Calculated properties

alpha-Al2O3 (space group R-3c), Cl on O's site, charge +1, no free-carrier scattering, 1e20 defects/cm³, averaged over directions by r2SCAN + T-matrix and Boltzmann transport (remark: this method missed its lab check on dopants that give free carriers; the defect's scattering is probably a little low) => drop in κ$_{lat}$ at T = 300 K 14 %, additional thermal resistivity at 300 K 4.1 m K/kW
magnesia (MgO) (space group Fm-3m), Rh on the Mg site, net charge +1 per defect, number density 1 x 10^20/cm^3, scattering by free charge carriers excluded by PBEsol (partly with r2SCAN force constants) + T-matrix and Boltzmann transport (remark: the same calculation in r2SCAN missed its lab check on dopants that give free carriers; the defect's scattering is probably a little low) => drop in κ$_{lat}$ at T = 300 K 23 %, additional thermal resistivity at 300 K 5.5 m K/kW
zincblende GeSi, Nb on the Ge site, ordered approximant, charge state q = +1, with Nb off-centering, 1 x 10^20 defects per cm³, electron–phonon scattering not included by HSE06 (partly with r2SCAN force constants) + T-matrix and Boltzmann transport (remark: the same calculation in r2SCAN missed its lab check on dopants that give free carriers; from a small supercell, whose images affect the defect strongly; the real, disordered material conducts heat much less well) => drop in κ$_{lat}$ at T = 300 K 65 %, additional thermal resistivity at 300 K 14 m K/kW
wurtzite aluminum nitride (space group P6$_{3}$mc), Na interstitial, q = +1, defect density 1×10²⁰ cm⁻³, without phonon-carrier scattering, orientational average by HSE06 (partly with r2SCAN force constants) + T-matrix and Boltzmann transport (remark: the same calculation in r2SCAN missed its lab check on dopants that give free carriers; the defect's scattering is probably a little low) => drop in κ$_{lat}$ at T = 300 K 38 %, additional thermal resistivity at 300 K 1.8 m K/kW